Calculated properties

| formula | case | functional | remark | effective coordination of O atoms | mean bond length of oxygen atoms [Å] |
|---|---|---|---|---|---|
| Gd-doped, O-deficient tetragonal Hf0.5Zr0.5O2 (P42/nmc) with Gd on 6.25% of cation sites and compensating vacancies on 1.56% of O sites | in-plane lattice fixed to the polar phase's (111) plane at +2% biaxial strain, most stable orientation of this phase, one Hf15Zr15Gd2O63 special quasirandom structure | r2SCAN+rVV10 | the tetragonal cell is distorted, and is tetragonal only on average | 3.3 | 2.146 |